First-principles data

## low-density non-crystalline InGaZnO4 (mass density 5.53 g/cm³), In atom (bonded to 5 O; to 6 O without the defect; 2.56 Å from the defect) at an O vacancy (charge +2; the missing O was bonded to 3 In and 1 Ga; nearest metals Ga at 2.1 Å, In at 2.3 Å, In at 2.6 Å, In at 2.6 Å and Ga at 3.3 Å)
r²SCAN results
remark: not checked against measurements; a learned potential made the glass; includes a lasting rearrangement of the glass; without the cell's charged background, about 0.2 eV higher per unit of positive charge; with the core hole its sign may differ
initial-state chemical shift of the In 1s binding energy from its mean in the defect-free film: 0.34 eV
initial-state In 1s core-level shift (CLS) from the same atom's binding energy in the pristine structure: 0.31 eV

## amorphous ternary oxide containing indium and zinc in a mole ratio of 1 to 3, In atom (bonded to 5 O; to 6 O without the defect; 2.46 Å from the defect) at an O vacancy holding one H (charge -1; as H on metal; the missing O was bonded to 1 In and 3 Zn; nearest metals Zn at 2.0 Å, Zn at 2.1 Å, Zn at 2.4 Å, In at 2.5 Å and Zn at 3.1 Å)
r²SCAN results
remark: not checked against measurements; a learned potential made the glass; it may ionize in a larger cell; metals trap two of the electrons, and in HSE06 such forms are almost never as stable as charge +1; includes a lasting rearrangement of the glass; without the cell's charged background, about 0.2 eV higher per unit of positive charge; with the core hole its sign may differ
initial-state chemical shift of the In 1s binding energy from its mean in the defect-free film: 0.74 eV
initial-state In 1s core-level shift (CLS) from the same atom's binding energy in the pristine structure: 0.41 eV

## amorphous In-Ga-Zn-O (In:Ga:Zn = 3:1:2), In atom (with a share of the trapped electrons; neighbours O at 2.11, 2.13 and 2.25 Å; nearest metal Zn at 2.76 Å; 2.4 Å from the defect) at interstitial H (charge -1; as a hydroxyl; nearest metals Zn at 2.2 Å, In at 2.4 Å, In at 2.6 Å, In at 2.7 Å and Ga at 3.0 Å)
r²SCAN results
remark: not checked against measurements; a learned potential made the glass; metals trap two of the electrons, and in HSE06 such forms are almost never as stable as charge +1; without the cell's charged background, about 0.2 eV higher per unit of positive charge; with the core hole its sign may differ
initial-state chemical shift of the In 1s binding energy from its mean in the defect-free film: -0.09 eV
initial-state In 1s core-level shift (CLS) from the same atom's binding energy in the pristine structure: -0.05 eV

## amorphous In-Ga-Zn-O (In:Ga:Zn = 2:1:1), In atom (neighbours O at 2.10, 2.12, 2.28, 2.32 and 2.34 Å; H at 1.82 Å; nearest metal In at 3.15 Å; 1.81 Å from the defect) at an O vacancy holding one H (charge -1; as H on metal; the missing O was bonded to 3 In and 1 Ga; nearest metals In at 1.8 Å, In at 2.4 Å, Ga at 2.6 Å, In at 3.5 Å and In at 3.6 Å)
r²SCAN results
remark: not checked against measurements; a learned potential made the glass; it may ionize in a larger cell; metals trap two of the electrons, and in HSE06 such forms are almost never as stable as charge +1; includes a lasting rearrangement of the glass; without the cell's charged background, about 0.2 eV higher per unit of positive charge; with the core hole its sign may differ
initial-state chemical shift of the In 1s binding energy from its mean in the defect-free film: -0.14 eV
initial-state In 1s core-level shift (CLS) from the same atom's binding energy in the pristine structure: -0.28 eV

## amorphous In-Ga-Zn oxide (In:Ga:Zn = 2:3:1), In atom (bonded to 5 O; 3.29 Å from the defect) at an O vacancy (charge +2; the missing O was bonded to 1 In, 1 Ga and 1 Zn; nearest metals In at 2.8 Å, Zn at 2.9 Å, Ga at 3.1 Å, In at 3.3 Å and Ga at 3.5 Å)
r²SCAN results
remark: not checked against measurements; a learned potential made the glass; includes a lasting rearrangement of the glass; without the cell's charged background, about 0.2 eV higher per unit of positive charge; with the core hole its sign may differ
initial-state chemical shift of the In 1s binding energy from its mean in the defect-free film: 0.26 eV
initial-state In 1s core-level shift (CLS) from the same atom's binding energy in the pristine structure: 0.33 eV

## amorphous ternary oxide containing indium and zinc in a mole ratio of 1 to 1, In atom (with a share of the trapped electrons; neighbours O at 2.13, 2.18, 2.18 and 2.45 Å; nearest metal In at 2.80 Å; 5.24 Å from the defect) at interstitial H (charge -1; as a hydroxyl; nearest metals In at 2.6 Å, In at 2.6 Å, Zn at 2.7 Å, In at 2.7 Å and Zn at 2.7 Å)
r²SCAN results
remark: not checked against measurements; a learned potential made the glass; the structure isn't a minimum in HSE06; it may ionize in a larger cell; metals trap two of the electrons, and in HSE06 such forms are almost never as stable as charge +1; includes a lasting rearrangement of the glass; without the cell's charged background, about 0.2 eV higher per unit of positive charge; with the core hole its sign may differ
initial-state chemical shift of the In 1s binding energy from its mean in the defect-free film: 0.17 eV
initial-state In 1s core-level shift (CLS) from the same atom's binding energy in the pristine structure: -0.21 eV

## amorphous In-Ga-Zn-O (In:Ga:Zn = 1:3:2), In atom (bonded to 5 O; 2.27 Å from the defect) at an O vacancy (charge +2; the missing O was bonded to 1 In and 2 Ga; nearest metals Ga at 2.3 Å, In at 2.3 Å, Ga at 2.8 Å, Ga at 3.2 Å and Ga at 3.2 Å)
r²SCAN results
remark: not checked against measurements; a learned potential made the glass; without the cell's charged background, about 0.2 eV higher per unit of positive charge; with the core hole its sign may differ
initial-state chemical shift of the In 1s binding energy from its mean in the defect-free film: 0.97 eV
initial-state In 1s core-level shift (CLS) from the same atom's binding energy in the pristine structure: 0.54 eV

## amorphous In-Ga oxide (In:Ga = 1:5), In atom (bonded to 6 O; 3.99 Å from the defect) at interstitial H (charge -1; as a hydroxyl; nearest metals Ga at 2.5 Å, In at 2.5 Å, Ga at 2.5 Å, Ga at 2.8 Å and In at 2.9 Å)
r²SCAN results
remark: not checked against measurements; a learned potential made the glass; metals trap two of the electrons, and in HSE06 such forms are almost never as stable as charge +1; without the cell's charged background, about 0.2 eV higher per unit of positive charge; with the core hole its sign may differ
initial-state chemical shift of the In 1s binding energy from its mean in the defect-free film: -0.30 eV
initial-state In 1s core-level shift (CLS) from the same atom's binding energy in the pristine structure: 0.02 eV

## amorphous In-Ga-Zn oxide (In:Ga:Zn = 4:1:1), In atom (bonded to 5 O; 3.87 Å from the defect) at an O vacancy (charge +2; the missing O was bonded to 3 In and 1 Zn; nearest metals Zn at 2.1 Å, In at 2.4 Å, In at 2.7 Å, In at 2.8 Å and Ga at 3.2 Å)
r²SCAN results
remark: not checked against measurements; a learned potential made the glass; includes a lasting rearrangement of the glass; without the cell's charged background, about 0.2 eV higher per unit of positive charge; with the core hole its sign may differ
initial-state chemical shift of the In 1s binding energy from its mean in the defect-free film: 0.12 eV
initial-state In 1s core-level shift (CLS) from the same atom's binding energy in the pristine structure: 0.01 eV

## amorphous In-Ga-Zn oxide (In:Ga:Zn = 3:2:1), In atom (bonded to 5 O; 2.59 Å from the defect) at interstitial H (charge +1; as a hydroxyl; nearest metals In at 2.4 Å, In at 2.6 Å, Ga at 2.6 Å, Ga at 2.6 Å and Zn at 2.7 Å)
r²SCAN results
remark: not checked against measurements; a learned potential made the glass; without the cell's charged background, about 0.2 eV higher per unit of positive charge; with the core hole its sign may differ
initial-state chemical shift of the In 1s binding energy from its mean in the defect-free film: -0.01 eV
initial-state In 1s core-level shift (CLS) from the same atom's binding energy in the pristine structure: 0.25 eV

## amorphous In-Ga oxide (In:Ga = 3:1), In atom (with a share of the trapped electrons; neighbours O at 2.04, 2.10 and 2.13 Å; nearest metal Ga at 2.50 Å; 3.95 Å from the defect) at interstitial H (charge -1; as a hydroxyl; nearest metals Ga at 2.5 Å, Ga at 2.5 Å, In at 2.5 Å, In at 2.6 Å and In at 2.7 Å)
r²SCAN results
remark: not checked against measurements; a learned potential made the glass; metals trap two of the electrons, and in HSE06 such forms are almost never as stable as charge +1; without the cell's charged background, about 0.2 eV higher per unit of positive charge; with the core hole its sign may differ
initial-state chemical shift of the In 1s binding energy from its mean in the defect-free film: 0.11 eV
initial-state In 1s core-level shift (CLS) from the same atom's binding energy in the pristine structure: -0.14 eV

## a-In2O3, In atom (with a share of the trapped electrons; neighbours O at 2.17, 2.25, 2.26 and 2.33 Å; nearest metal In at 3.12 Å; 1.92 Å from the defect) at an O vacancy (charge 0; the missing O was bonded to 3 In; nearest metals In at 1.9 Å, In at 2.4 Å, In at 3.1 Å, In at 3.7 Å and In at 3.8 Å)
r²SCAN results
remark: not checked against measurements; a learned potential made the glass; the structure isn't a minimum in HSE06; it may ionize in a larger cell; includes a lasting rearrangement of the glass; with the core hole its sign may differ
initial-state chemical shift of the In 1s binding energy from its mean in the defect-free film: 0.69 eV
initial-state In 1s core-level shift (CLS) from the same atom's binding energy in the pristine structure: 0.30 eV

## amorphous In-Ga-Zn-O (In:Ga:Zn = 5:1:3), In atom (bonded to 6 O; 3.40 Å from the defect) at an O vacancy holding two H (charge 0; as two H on metals; the missing O was bonded to 2 In and 1 Zn; nearest metals In at 2.1 Å, In at 2.1 Å, Zn at 2.2 Å, In at 3.2 Å and Zn at 3.2 Å)
r²SCAN results
remark: not checked against measurements; a learned potential made the glass; with the core hole its sign may differ
initial-state chemical shift of the In 1s binding energy from its mean in the defect-free film: -0.28 eV
initial-state In 1s core-level shift (CLS) from the same atom's binding energy in the pristine structure: -0.08 eV

## amorphous In-Ga-Zn-O (In:Ga:Zn = 4:2:3), In atom (bonded to 6 O; 2.91 Å from the defect) at interstitial H (charge +1; as a hydroxyl; nearest metals Zn at 2.3 Å, Zn at 2.4 Å, Zn at 2.8 Å, In at 2.9 Å and Zn at 2.9 Å)
r²SCAN results
remark: not checked against measurements; a learned potential made the glass; without the cell's charged background, about 0.2 eV higher per unit of positive charge; with the core hole its sign may differ
initial-state chemical shift of the In 1s binding energy from its mean in the defect-free film: 0.06 eV
initial-state In 1s core-level shift (CLS) from the same atom's binding energy in the pristine structure: 0.08 eV

## amorphous ternary oxide containing indium and zinc in a mole ratio of 5 to 1, In atom (bonded to 5 O; 3.72 Å from the defect) at an O vacancy (charge 0; the missing O was bonded to 1 In and 2 Zn; nearest metals In at 1.7 Å, Zn at 1.7 Å, Zn at 2.6 Å, In at 3.5 Å and In at 3.6 Å)
r²SCAN results
remark: not checked against measurements; a learned potential made the glass; with the core hole its sign may differ
initial-state chemical shift of the In 1s binding energy from its mean in the defect-free film: 0.36 eV
initial-state In 1s core-level shift (CLS) from the same atom's binding energy in the pristine structure: -0.01 eV

## amorphous ternary oxide containing indium and zinc in a mole ratio of 2 to 1, In atom (bonded to 6 O; 3.86 Å from the defect) at an O vacancy holding one H (charge +1; as H on metal; the missing O was bonded to 3 In; nearest metals In at 2.0 Å, In at 2.1 Å, In at 2.8 Å, In at 3.3 Å and In at 3.7 Å)
r²SCAN results
remark: not checked against measurements; a learned potential made the glass; without the cell's charged background, about 0.2 eV higher per unit of positive charge; with the core hole its sign may differ
initial-state chemical shift of the In 1s binding energy from its mean in the defect-free film: -0.06 eV
initial-state In 1s core-level shift (CLS) from the same atom's binding energy in the pristine structure: 0.11 eV

## amorphous In-Ga-Zn-O (In:Ga:Zn = 2:1:3), In atom (bonded to 5 O; 2.99 Å from the defect) at an O vacancy (charge +2; the missing O was bonded to 2 In and 2 Zn; nearest metals Zn at 2.5 Å, Zn at 2.5 Å, In at 2.5 Å, In at 3.0 Å and Zn at 3.1 Å)
r²SCAN results
remark: not checked against measurements; a learned potential made the glass; without the cell's charged background, about 0.2 eV higher per unit of positive charge; with the core hole its sign may differ
initial-state chemical shift of the In 1s binding energy from its mean in the defect-free film: 0.17 eV
initial-state In 1s core-level shift (CLS) from the same atom's binding energy in the pristine structure: 0.24 eV

## amorphous ternary oxide containing indium and gallium in a mole ratio of 2 to 1, In atom (bonded to 5 O; 3.20 Å from the defect) at interstitial H (charge +1; as a hydroxyl; nearest metals In at 2.6 Å, In at 2.6 Å, In at 2.9 Å, In at 3.2 Å and Ga at 3.4 Å)
r²SCAN results
remark: not checked against measurements; a learned potential made the glass; without the cell's charged background, about 0.2 eV higher per unit of positive charge; with the core hole its sign may differ
initial-state chemical shift of the In 1s binding energy from its mean in the defect-free film: -0.30 eV
initial-state In 1s core-level shift (CLS) from the same atom's binding energy in the pristine structure: 0.02 eV

## amorphous In-Ga-Zn-O (In:Ga:Zn = 1:3:6), In atom (bonded to 5 O; 3.81 Å from the defect) at interstitial H (charge +1; as a hydroxyl; nearest metals Zn at 2.4 Å, Ga at 2.4 Å, Ga at 2.5 Å, Ga at 2.5 Å and Zn at 2.6 Å)
r²SCAN results
remark: not checked against measurements; a learned potential made the glass; includes a lasting rearrangement of the glass; without the cell's charged background, about 0.2 eV higher per unit of positive charge; with the core hole its sign may differ
initial-state chemical shift of the In 1s binding energy from its mean in the defect-free film: 0.13 eV
initial-state In 1s core-level shift (CLS) from the same atom's binding energy in the pristine structure: -0.09 eV

## amorphous In-Ga-Zn oxide (In:Ga:Zn = 3:1:1), In atom (neighbours O at 2.06, 2.17, 2.20 and 2.44 Å; H at 1.75 Å; nearest metal Zn at 3.07 Å; 1.75 Å from the defect) at an O vacancy holding two H (charge 0; as two H on metals; the missing O was bonded to 1 In and 3 Zn; nearest metals Zn at 1.9 Å, Zn at 2.1 Å, In at 2.1 Å, Zn at 2.8 Å and Zn at 3.3 Å)
r²SCAN results
remark: not checked against measurements; a learned potential made the glass; with the core hole its sign may differ
initial-state chemical shift of the In 1s binding energy from its mean in the defect-free film: 0.53 eV
initial-state In 1s core-level shift (CLS) from the same atom's binding energy in the pristine structure: 0.10 eV

## amorphous In-Ga-Zn-O (In:Ga:Zn = 10:1:1), In atom (with a share of the trapped electrons; neighbours O at 2.08, 2.17, 2.19 and 2.20 Å; nearest metal In at 2.92 Å; 2.45 Å from the defect) at an O vacancy holding one H (charge -1; as H on metal; the missing O was bonded to 4 In; nearest metals In at 2.2 Å, In at 2.4 Å, In at 2.5 Å, In at 2.6 Å and In at 2.6 Å)
r²SCAN results
remark: not checked against measurements; a learned potential made the glass; it may ionize in a larger cell; metals trap two of the electrons, and in HSE06 such forms are almost never as stable as charge +1; without the cell's charged background, about 0.2 eV higher per unit of positive charge; with the core hole its sign may differ
initial-state chemical shift of the In 1s binding energy from its mean in the defect-free film: 0.28 eV
initial-state In 1s core-level shift (CLS) from the same atom's binding energy in the pristine structure: -0.08 eV

## amorphous In-Ga-Zn-O (In:Ga:Zn = 5:1:6), In atom (bonded to 5 O and 1 H; to 6 O without the defect; 2.25 Å from the defect) at an O vacancy holding one H (charge +1; as H on metal; the missing O was bonded to 4 In; nearest metals In at 1.9 Å, In at 2.3 Å, In at 2.3 Å, In at 2.4 Å and In at 3.8 Å)
r²SCAN results
remark: not checked against measurements; a learned potential made the glass; without the cell's charged background, about 0.2 eV higher per unit of positive charge; with the core hole its sign may differ
initial-state chemical shift of the In 1s binding energy from its mean in the defect-free film: 0.92 eV
initial-state In 1s core-level shift (CLS) from the same atom's binding energy in the pristine structure: 0.46 eV

## amorphous In-Ga-Zn-O (In:Ga:Zn = 1:1:4), In atom (with a share of the trapped electrons; neighbours O at 2.10, 2.33 and 2.34 Å; nearest metal Zn at 3.21 Å; 2.38 Å from the defect) at interstitial H (charge -1; as a hydroxyl; nearest metals In at 2.4 Å, Zn at 2.5 Å, In at 2.6 Å, Zn at 2.6 Å and Ga at 3.5 Å)
r²SCAN results
remark: not checked against measurements; a learned potential made the glass; it may ionize in a larger cell; metals trap two of the electrons, and in HSE06 such forms are almost never as stable as charge +1; without the cell's charged background, about 0.2 eV higher per unit of positive charge; with the core hole its sign may differ
initial-state chemical shift of the In 1s binding energy from its mean in the defect-free film: 0.06 eV
initial-state In 1s core-level shift (CLS) from the same atom's binding energy in the pristine structure: -0.32 eV

## amorphous ternary oxide containing indium and gallium in a mole ratio of 1 to 1, In atom (bonded to 5 O; 2.99 Å from the defect) at interstitial H (charge +1; as a hydroxyl; nearest metals Ga at 2.5 Å, Ga at 2.6 Å, In at 2.7 Å, In at 3.0 Å and In at 3.0 Å)
r²SCAN results
remark: not checked against measurements; a learned potential made the glass; without the cell's charged background, about 0.2 eV higher per unit of positive charge; with the core hole its sign may differ
initial-state chemical shift of the In 1s binding energy from its mean in the defect-free film: 0.07 eV
initial-state In 1s core-level shift (CLS) from the same atom's binding energy in the pristine structure: 0.11 eV

## amorphous ternary oxide containing indium and gallium in a mole ratio of 1 to 2, In atom (neighbours O at 2.10, 2.14, 2.16, 2.18, 2.19 and 2.27 Å; nearest metal Ga at 3.10 Å; 3.06 Å from the defect) at interstitial H (charge +1; as a hydroxyl; nearest metals Ga at 2.4 Å, Ga at 2.5 Å, In at 2.6 Å, In at 2.9 Å and In at 3.1 Å)
r²SCAN results
remark: not checked against measurements; a learned potential made the glass; without the cell's charged background, about 0.2 eV higher per unit of positive charge; with the core hole its sign may differ
initial-state chemical shift of the In 1s binding energy from its mean in the defect-free film: -0.21 eV
initial-state In 1s core-level shift (CLS) from the same atom's binding energy in the pristine structure: -0.54 eV

## amorphous In-Ga-Zn-O (In:Ga:Zn = 1:2:1), In atom (bonded to 6 O; 3.52 Å from the defect) at an O vacancy holding one H (charge -1; as H on metal; the missing O was bonded to 1 In, 1 Ga and 1 Zn; nearest metals In at 2.0 Å, Zn at 2.1 Å, Ga at 2.6 Å, Ga at 3.2 Å and Zn at 3.5 Å)
r²SCAN results
remark: not checked against measurements; a learned potential made the glass; metals trap two of the electrons, and in HSE06 such forms are almost never as stable as charge +1; includes a lasting rearrangement of the glass; without the cell's charged background, about 0.2 eV higher per unit of positive charge; with the core hole its sign may differ
initial-state chemical shift of the In 1s binding energy from its mean in the defect-free film: 0.17 eV
initial-state In 1s core-level shift (CLS) from the same atom's binding energy in the pristine structure: -0.06 eV